Calculated properties

In$_5$LaRh$_6$ (#65), neutral vacant rhodium site (Va$_\text{Rh}$) (13-fold site), 36-atom cell, chemical potentials of the pure elements / r2SCAN / formation energy: 0.65 eV
SSnTe (#109), tellurium-site iodine (I$_\text{Te}$), substituted fraction x = 1/8 / AM05 / density of states within about 0.4 eV of the Fermi level: 0.332 states/eV per atom
Cu3Au-type Ni$_3$Pt(111) slab, 6.2 Å slab / LDA / density of states within about 0.2 eV of the Fermi level: 1.883 states/eV per atom / spin polarisation near the Fermi level: -63.43 % / largest spin moment on one atom: 0.775 μB / magnetocrystalline anisotropy (positive for an easy axis): 0.395 meV/atom / magnetocrystalline anisotropy per area of the film (positive for an easy axis): 3.453 mJ/m² / orbital moment of the most magnetic element: 0.025 μB
potassium metaniobate (KNbO$_3$) (#38), oxygen-site arsenic (As$_\text{O}$) (6-fold site), substituted fraction x = 1/18 / HISS / calculated widest gap near the Fermi level: 1.701 eV / calculated gap between filled and empty levels: 1.701 eV / net spin moment of the cell: 1 μB / largest spin moment on one atom: 0.450 μB